transition-state theory on r2SCAN+rVV10 gives the reaction Ru(C6H6)(chd·H)* + H2 → RuH(C6H6)* + chd·H2 on amorphous SiO2 with 4.1 OH per nm², carrying the product of O-H* + Ru(C6H6)(chd) → O-Ru(C6H6)(chd·H)* (1.45 nm² cell, gas at 10 Pa) (remark: not checked against measurements; a lower path may exist; one patch of a glass that a learned potential made; the precursor's own reaction is doubtful; the reference surface relaxed to a lower form; the slab has a lower form) a log10 of the frequency factor for reaction of the adsorbed molecule in s⁻¹ at 250 °C of 13.1 and a log10 k_fwd (k_fwd in s⁻¹, adsorbed reactant) at 250 °C of 1.6. transition-state theory on r2SCAN+rVV10 gives the reaction Ru(tmm)(CO)3 → Ru(tmm)(CO)3* (between the inhibitors; Ru(tmm)(CO)3 = tricarbonyl(trimethylenemethane)ruthenium) at a full inhibitor layer of butanal (bound by butanal → C4H7O* + ½ H2; 4.0 per nm²), less one molecule per cell, on bare W(110) (1.48 nm² cell, gas at 10 Pa) (remark: not checked against measurements; from a constrained structure, not a true saddle; the inhibitors move aside, over an unknown barrier; the top may be a constrained point on the way into the layer; with estimated vibrations) a log10 of the frequency factor for reaction of the adsorbed molecule in s⁻¹ at 250 °C of 13.5 and a log10 k_fwd (k_fwd in s⁻¹, adsorbed reactant) at 250 °C of 4.0. transition-state theory on r2SCAN+rVV10 gives the reaction [C2H3O2]* + Ru(EtCp)(dmpd) → dmpd* + [C2H3O2]Ru(EtCp)* (Ru(EtCp)(dmpd) = (2,4-dimethylpentadienyl)(ethylcyclopentadienyl)ruthenium) at a full inhibitor layer of acetic acid (bound by AcOH → C2H3O2* + ½ H2; 7.6 per nm²) on clean Ru(0001) (at a gas pressure of 10 Pa, in a 1.57 nm² simulation cell) (remark: not checked against measurements; a surface atom is drawn up, over an unknown barrier; from a constrained structure, not a true saddle; with estimated vibrations) a log10 of the frequency factor for reaction of the adsorbed molecule in s⁻¹ at 250 °C of 14.0 and a log10 k_fwd (k_fwd in s⁻¹, adsorbed reactant) at 250 °C of -65.5. transition-state theory on r2SCAN+rVV10 gives the reaction O-H* + butanal → O-(butanal·H)* on a-HfO2 (6.7 OH/nm²) (at a gas pressure of 10 Pa, in a 1.19 nm² simulation cell) (remark: this method missed its lab check on sticking probabilities; one patch of a glass that a learned potential made; other bonds change too; with estimated vibrations) a log10 of the frequency factor for reaction of the adsorbed molecule in s⁻¹ at 250 °C of 10.6 and a log10 k_fwd (k_fwd in s⁻¹, adsorbed reactant) at 250 °C of 5.3.